Calculated properties

Pd2Au (#15) by r2SCAN meta-GGA -> logarithmic derivative of the magnetic moment with respect to volume 1.22, B 170 GPa
La6Mg23Ru (#225) by r2SCAN meta-GGA -> real part of the dielectric constant at a wavelength of 633 nm -15, Im(ε) at 633 nm 22
CaAg4As2 (#166) by r2SCAN meta-GGA -> cell volume per atom 20 Å³/atom
TiRhZn6 (#187) by r2SCAN meta-GGA -> formation energy from the elements -0.2 eV/atom